DFT results

When Rh on the Al site in Ti2AlN (P63/mmc, no. 194) is calculated with optB86b-vdW on r2SCAN geometries (remark: not checked against measurements), the Rh impurity formation energy, referenced to bulk Rh and bulk Al is 0.00 eV. When an added Ga atom in a-Pd80Si20 (relaxed from the largest voids, mean over sites) is calculated with RPBE on r2SCAN geometries (remark: not checked against measurements; a learned potential made the glass), the solution energy with bulk gallium as the reference state is -0.91 eV. When Hf on the Mo site in Mo2C (Pbcn, no. 60) (rich limits set by the pure elements or spontaneous vacancies, ignoring other compounds) is calculated with PBEsol on r2SCAN geometries (remark: not checked against measurements), the heat of solution of bulk hafnium at the Mo-rich limit is -0.95 eV and the heat of solution of bulk hafnium at the C-rich limit is -1.26 eV. We ran RPBE on r2SCAN geometries on Os on C's site in HfC (Fm-3m) (rich limits set by the pure elements or spontaneous vacancies, ignoring other compounds) (remark: not checked against measurements) and found that its heat of solution of bulk osmium at the Hf-rich limit is 6.44 eV and its heat of solution of bulk osmium at the C-rich limit is 7.56 eV. When V on Si's site in IrSi (Pnma) is calculated with optB86b-vdW on r2SCAN geometries (remark: not checked against measurements), the V impurity formation energy, referenced to bulk V and bulk Si is 1.25 eV. We ran RPBE on r2SCAN geometries on a Pd interstitial defect in Mo2N (I41/amd, no. 141) (remark: not checked against measurements; the host's order may not be its lowest; the perfect host can distort, which makes this less sure; a lower, disordered structure isn't counted) and found that its E_sol(Pd) vs. bulk Pd is 3.93 eV. We ran optB86b-vdW on r2SCAN geometries on a Ga interstitial defect in MoN (Pnma, no. 62) (remark: not checked against measurements; the perfect host can distort, which makes this less sure; it pushes an atom of N off its site) and found that its E_sol(Ga) vs. bulk Ga is 7.24 eV. We ran optB86b-vdW on r2SCAN geometries on Mo on Au's site in AuAl2 (Fm-3m) (rich limits set by the pure elements or spontaneous vacancies, ignoring other compounds) (remark: not checked against measurements) and found that its heat of solution of bulk molybdenum at the Au-rich limit is 2.92 eV and its heat of solution of bulk molybdenum at the Al-rich limit is 1.59 eV. When Cd on the Mo site in MoC (P-6m2, no. 187) (rich limits set by the pure elements or spontaneous vacancies, ignoring other compounds) is calculated with optB86b-vdW on r2SCAN geometries (remark: not checked against measurements), the heat of solution of bulk cadmium at the Mo-rich limit is 5.34 eV and the heat of solution of bulk cadmium at the C-rich limit is 4.89 eV. We ran RPBE on r2SCAN geometries on interstitial Ti in ZrB2 (P6/mmm) (remark: not checked against measurements; may not be converged with the cell's size) and found that its E_sol(Ti) vs. bulk Ti is 10.85 eV. When one triplet O2 molecule in amorphous HfO2 (at one cell's lowest site, centred 1.62 Å from the nearest atom of the undisturbed glass, closest contact O to Hf 2.27 Å) is calculated with rev-vdW-DF2 on r2SCAN+rVV10 geometries (remark: not checked against measurements; a learned potential made the glass; bonds of the glass change; the search can miss sites where the gas takes an electron or reacts), the solution energy (relative to the free gas, negative if bound) is 2.03 eV. We ran r2SCAN on r2SCAN+rVV10 geometries on one He atom in amorphous Si44O66 (SiOₓ, x = 1.5) (at one cell's lowest site, centred 2.85 Å from the nearest atom of the undisturbed glass, closest contact He to O 2.87 Å) (remark: not checked against measurements; the glass is a bond-switching model) and found that its solution energy (relative to the free gas, negative if bound) is 0.00 eV. When Ar trapped at a vacancy of Si in RhSi (Pnma) (Ar next to 6 Rh and 4 Si, including the vacancy's formation, Ar taken from Ar gas, removed Si referred to the pure element) is calculated with r2SCAN+rVV10 on rescaled r2SCAN geometries (remark: not checked against measurements), the solution energy without ZPE correction is 7.45 eV and the zero-point-corrected dissolution energy (zero-point term from r²SCAN) is 7.50 eV. When Ga on the Si site in WSi2 (I4/mmm, no. 139) is calculated with PBEsol on r2SCAN geometries (remark: not checked against measurements; may not be converged with the cell's size), the Ga impurity formation energy, referenced to bulk Ga and bulk Si is 0.54 eV. We ran optB86b-vdW on r2SCAN geometries on substitutional Au in Zr (P63/mmc, no. 194) (remark: not checked against measurements) and found that its E_sol(Au) vs. bulk Au is -0.84 eV. When a Sn interstitial defect in TaSi2 (P6222, no. 180) is calculated with PBEsol on r2SCAN geometries (remark: not checked against measurements; it pushes an atom of Si off its site), the E_sol(Sn) vs. bulk Sn is 5.58 eV. When Ga on Mo's site in MoSi2 (I4/mmm) is calculated with DFT (r2SCAN) (remark: not checked against measurements; may not be converged with the cell's size), the Ga impurity formation energy, referenced to bulk Ga and bulk Mo is 4.84 eV. When an extra Ir atom in amorphous TiSi2O6 (charge +3, Fermi level at mid-gap, mean over cells' lowest sites) is calculated with DD-PBE0 on r2SCAN geometries (remark: not checked against measurements; a learned potential made the glass; the glass settled further in some cells), the solution energy relative to a free Ir atom is -2.44 eV. We ran PBEsol on r2SCAN geometries on an extra V atom in amorphous Ta39Al14N47 (relaxed from the largest voids, mean over sites) (remark: not checked against measurements; a learned potential made the glass) and found that its solution energy with bulk vanadium as the reference state is 0.67 eV. We ran rev-vdW-DF2 on r2SCAN+rVV10 geometries on one Ar atom in amorphous CaMgSi2O6 (at one cell's lowest site, centred 1.71 Å from the nearest atom of the undisturbed glass, closest contact Ar to O 2.68 Å) (remark: not checked against measurements; a learned potential made the glass; bonds of the glass change) and found that its solution energy (relative to the free gas, negative if bound) is 0.90 eV. When Zr on Si's site in NbSi2 (P6222) is calculated with RPBE on r2SCAN geometries (remark: not checked against measurements), the Zr impurity formation energy, referenced to bulk Zr and bulk Si is 1.81 eV. When bromine trapped by the tantalum vacancy in TaN (P-62m, no. 189) (the lowest of the inequivalent Ta sites, Br next to 6 N and 1 Ta, including the vacancy's formation, Br taken from Br2 gas, removed Ta referred to the pure element) is calculated with DFT (r2SCAN) (remark: not checked against measurements), the solution energy without ZPE correction is 7.30 eV and the dissolution energy including zero-point vibrational energy is 7.32 eV. We ran DD-PBE0 on r2SCAN geometries on an added Al atom in a-GeSe2 (charge +1, Fermi level at mid-gap, mean over cells' lowest sites) (remark: not checked against measurements; a learned potential made the glass; the guest binds to a flaw of the glass in some cells) and found that its solution energy relative to a free Al atom is -5.07 eV. When In on N's site in WN (Pm-3m) (rich limits set by the pure elements or spontaneous vacancies, ignoring other compounds) is calculated with RPBE on r2SCAN geometries (remark: not checked against measurements), the heat of solution of bulk indium at the W-rich limit is 4.78 eV and the heat of solution of bulk indium at the N-rich limit is 5.25 eV.